Computed values

We ran B3PW91 on SnGe3Se4S4 [P1] (remark: doubtful: it includes the strain energy of another functional's geometry) and found that its E_mix (ref. GeSeS and SnSeS, both Pc) is -2.339 meV per atom.